Calculated properties

| Crystal | Symmetry | System | Functional | Result |
|---|---|---|---|---|
| Cd₂GeS₄ | I4̄2m, No. 121 | (101) facet | the study of adsorption in HSE06 (starting from r2SCAN's structures) | H adsorption energy (HSE06) 1.06 eV |
| titanium iron germanide Ti₁₆Fe₁₅Ge | Fm3̄m, No. 225 | - | r2SCAN meta-GGA | volumetric mass density 6.38 g/cm^3; energy relative to competing phases 34 meV per atom; E_coh per atom 4.89 eV atom⁻¹; density of states at the Fermi level 0.68 per eV per atom |